Calculated properties

crystal  space group  system  functional  remark  result  experimental value
Fe2PdNi9  Cmmm  -  TPSS  doubtful: it includes the strain energy of another functional's geometry  ΔH_f 0.0 eV per atom  -
ordered SnS0.6Se1.4  P3m1  ε_biax = +3% in the (0001) plane, all other strains zero  SevenNet-0+D3(BJ) (machine-learned potential)  -  strain-induced change in total energy 15.80 meV/atom; mean in-plane stress σ_∥ (positive = tensile) 3.280 GPa  -
iron (Fe)  Fm-3m  -  AM05  -  average DOS within approximately ±0.2 eV of the Fermi level 1.632 states/eV per atom; mean Fermi speed 3.773 10⁵ m/s; near-E_F spin polarization -6.78 %; G_VRH 190.5 GPa; Young's modulus E in the Hill approximation 476.1 GPa; c11 468.3 GPa  Fe (Im-3m): Young's modulus 210 GPa (welded); Fe (α, Im-3m): shear modulus 82 GPa (293 K)
rock-salt TiN  Fm-3m  -  r²SCAN  without LO-TO splitting  highest optical phonon frequency at Γ 520 cm^-1  -
BeCd3S2Se2  P3m1  -  PBEsol  -  density ρ 4.993 g cm⁻³; average nearest-neighbour interatomic distance 2.405 angstrom; cell length a 4.028 angstrom; lattice parameter c 13.45 angstrom; mean distance between the beryllium site and the 4 closest atoms 2.328 angstrom  -
Mn3AgZn4  Cmmm  -  SevenNet-l3i5 (machine-learned potential)  -  volume per atom 14 Å^3/atom  -
RuGe  P6_3/mmc  -  PBE  -  ΔH_f 0.3 eV per atom  -
MgZnNF  P-6m2  -  PBEsol  -  c44 47.02 GPa  -
Cd3S3O10  P21  on the lattice of Cd3Se3O10  HSE06@PBE  -  computed bandgap 4.6 eV  -
ZrSn3Se8  R-3m  -  PET-OMat-S (machine-learned potential)  without LO-TO splitting  highest optical phonon frequency at Γ 221 cm^-1  -
Sb2SSeI2  Pmn2_1  -1.2% strain applied along the [010] axis  PBE+D3(BJ)  -  m_e* 0.32 m0  -
WNbCSi  R3m  -  PBE  -  density ρ 9.574 g cm⁻³; average nearest-neighbour interatomic distance 2.278 angstrom; cell length a 3.123 angstrom; lattice parameter c 19.51 angstrom; mean distance between the tungsten site and the 3 closest atoms 2.117 angstrom  -